r2SCAN + T-matrix and Boltzmann transport gives Ge on Mg's site in MgO (Fm-3m) (charge +2, no free-carrier scattering, 1e20 defects/cm³) (remark: this method missed its lab check on dopants that give free carriers; the defect's scattering is probably a little low) a LTC at room temperature with the defect modelled solely by changes in interatomic force constants of 46.5 W/(m·K).
PBEsol (partly with r2SCAN force constants) + T-matrix and Boltzmann transport gives Sb incorporated on the Ga sublattice in AsGa (charge state +2, free-carrier scattering neglected, defect concentration 1 × 10²⁰ cm⁻³) (remark: the same calculation in r2SCAN missed its lab check on dopants that give free carriers; the defect's scattering is probably a little low; the change in the bonds probably reaches beyond the atoms calculated; from a small supercell, whose images affect the defect strongly) a LTC at room temperature with the defect modelled solely by changes in interatomic force constants of 31.1 W/(m·K).
r2SCAN + T-matrix and Boltzmann transport predicts that P on Zn's site in wurtzite ZnO (P63mc) (charge +3, no free-carrier scattering, 1e20 defects/cm³, averaged over directions) (remark: this method missed its lab check on dopants that give free carriers) has a LTC at room temperature with the defect modelled solely by its mass difference ΔM of 44.9 W/(m·K).
r2SCAN + T-matrix and Boltzmann transport predicts that Mg incorporated on the Ga sublattice in corundum-type Ga2O3 (direction-averaged, q = -1, n_def = 1e20 cm⁻³, carrier-phonon scattering not included) (remark: this method missed its lab check on dopants that give free carriers; the defect's scattering is probably a little low) has a LTC at room temperature with the defect modelled solely by changes in interatomic force constants of 16.1 W/(m·K).
PBEsol (partly with r2SCAN force constants) + T-matrix and Boltzmann transport predicts that Al on Ga's site in zinc-blende GaP (F-43m) (neutral) (remark: the same calculation in r2SCAN missed its lab check) has a κL at room temperature with 1 × 10¹⁷ defects/cm³ of 96.9 W/(m·K), a phononic thermal conductivity at room temperature with 1 × 10¹⁸ defects per cubic centimeter of 96.5 W/(m·K), a lattice thermal conductivity (LTC) with 1 × 10^19 defects/cm^3 at room temperature of 92.8 W/(m·K), a lattice contribution to the thermal conductivity at room temperature with 1 × 10²⁰ defects per cm³ of 70.9 W/(m·K) and a κL at room temperature with 1 × 10²¹ defects/cm³ of 32.4 W/(m·K).
PBEsol (partly with r2SCAN force constants) + T-matrix and Boltzmann transport gives P incorporated on the B sublattice in c-BN (q = +1, 1 unpaired spin, defect density 1e20 cm⁻³, without phonon-carrier scattering) (remark: the same calculation in r2SCAN missed its lab check on dopants that give free carriers; leaves out scattering by the defect's spin or reorientation) a LTC at room temperature with the defect modelled solely by its mass difference ΔM of 517 W/(m·K).
HSE06 (partly with r2SCAN force constants) + T-matrix and Boltzmann transport predicts that Sb incorporated on the Zn sublattice in GaInO4Zn (R3m, no. 160) (ordered model, q = +1, n_def = 1×10²⁰ cm⁻³, without phonon-carrier scattering) (remark: the same calculation in r2SCAN missed its lab check on dopants that give free carriers; the defect's scattering is probably a little low; the real, disordered material conducts heat much less well) has a 300 K lattice thermal conductivity k⊥c of 14.4 W/(m·K) and a lattice thermal conductivity along the c axis at room temperature of 9.38 W/(m·K).
HSE06 (partly with r2SCAN force constants) + T-matrix and Boltzmann transport predicts that Pb on In's site in zinc-blende InP (F-43m) (charge +1, no free-carrier scattering, 1e20 defects/cm³) (remark: the same calculation in r2SCAN missed its lab check on dopants that give free carriers; the defect's scattering is probably a little low) has a LTC at room temperature with a 20 nm boundary MFP of 4.17 W/(m·K), a LTC at room temperature with a 100 nm boundary MFP of 9.71 W/(m·K) and a LTC at room temperature with a 1000 nm boundary MFP of 19.4 W/(m·K).
PBEsol (partly with r2SCAN force constants) + T-matrix and Boltzmann transport gives As incorporated on the Si sublattice in 3C-CSi (charge state +1, free-carrier scattering neglected, defect concentration 1 × 10²⁰ cm⁻³) (remark: the same calculation in r2SCAN missed its lab check on dopants that give free carriers; the defect's scattering is probably a little low; may not be converged in the phonon mesh) a LTC at room temperature with the defect modelled solely by changes in interatomic force constants of 466 W/(m·K).
HSE06 (partly with r2SCAN force constants) + T-matrix and Boltzmann transport predicts that Ta incorporated on the Al sublattice in AlAs (neutral defect with 2 unpaired electrons, concentration 1 × 10²⁰ cm⁻³) (remark: the same calculation in r2SCAN missed its lab check; leaves out scattering by the defect's spin or reorientation) has a LTC at room temperature with the defect modelled solely by its mass difference ΔM of 32.8 W/(m·K) and a LTC at room temperature with the defect modelled solely by changes in interatomic force constants of 56.7 W/(m·K).
PBEsol (partly with r2SCAN force constants) + T-matrix and Boltzmann transport gives Au incorporated on the Al sublattice in AlN (1 × 10^20 defects per cm^3, each with charge +1 and 3 unpaired electrons, no scattering by free carriers, mean over crystal directions) (remark: the same calculation in r2SCAN missed its lab check on dopants that give free carriers; leaves out scattering by the defect's spin or reorientation; from a small supercell, whose images affect the defect strongly) a LTC at room temperature with the defect modelled solely by its mass difference ΔM of 111 W/(m·K).
PBEsol (partly with r2SCAN force constants) + T-matrix and Boltzmann transport predicts that Pb incorporated on the Al sublattice in alpha-Al2O3 (R-3c, no. 167) (defects of charge +1, no scattering by free electrons or holes, mean over crystal directions) (remark: the same calculation in r2SCAN missed its lab check on dopants that give free carriers; the defect's scattering is probably a little low; may not be converged in the phonon mesh) has a κL at room temperature with 1 × 10¹⁷ defects/cm³ of 36.4 W/(m·K), a phononic thermal conductivity at room temperature with 1 × 10¹⁸ defects per cubic centimeter of 36.0 W/(m·K), a lattice thermal conductivity (LTC) with 1 × 10^19 defects/cm^3 at room temperature of 33.3 W/(m·K), a lattice contribution to the thermal conductivity at room temperature with 1 × 10²⁰ defects per cm³ of 24.2 W/(m·K) and a κL at room temperature with 1 × 10²¹ defects/cm³ of 9.92 W/(m·K).
PBEsol (partly with r2SCAN force constants) + T-matrix and Boltzmann transport predicts that substitutional Zn in Si (neutral defect with 2 unpaired electrons, concentration 1 × 10²⁰ cm⁻³) (remark: the same calculation in r2SCAN missed its lab check; leaves out scattering by the defect's spin or reorientation; rough, as its electronic state depends on the k-points) has a LTC at room temperature with a 20 nm boundary MFP of 10.8 W/(m·K), a LTC at room temperature with a 100 nm boundary MFP of 19.0 W/(m·K) and a LTC at room temperature with a 1000 nm boundary MFP of 29.9 W/(m·K).
r2SCAN + T-matrix and Boltzmann transport predicts that an interstitial Zn atom in cubic diamond (C) (neutral charge state) (remark: this method missed its lab check) has a κL at room temperature with 1 × 10¹⁷ defects/cm³ of 2310 W/(m·K), a phononic thermal conductivity at room temperature with 1 × 10¹⁸ defects per cubic centimeter of 2090 W/(m·K), a lattice thermal conductivity (LTC) with 1 × 10^19 defects/cm^3 at room temperature of 1290 W/(m·K) and a lattice contribution to the thermal conductivity at room temperature with 1 × 10²⁰ defects per cm³ of 424 W/(m·K).
PBEsol (partly with r2SCAN force constants) + T-matrix and Boltzmann transport gives Hf incorporated on the Ga sublattice in GaN (direction-averaged, q = +1, n_def = 1e20 cm⁻³, carrier-phonon scattering not included) (remark: the same calculation in r2SCAN missed its lab check on dopants that give free carriers; the defect's scattering is probably a little low; from a small supercell, whose images affect the defect strongly) a LTC at room temperature with the defect modelled solely by changes in interatomic force constants of 164 W/(m·K).
HSE06 (partly with r2SCAN force constants) + T-matrix and Boltzmann transport gives B on Sb's site in AlSb (F-43m) (charge -2, no free-carrier scattering, 1e20 defects/cm³) (remark: the same calculation in r2SCAN missed its lab check on dopants that give free carriers; the defect's scattering is probably a little low) a LTC at room temperature with a 20 nm boundary MFP of 4.23 W/(m·K), a LTC at room temperature with a 100 nm boundary MFP of 8.60 W/(m·K) and a LTC at room temperature with a 1000 nm boundary MFP of 16.9 W/(m·K).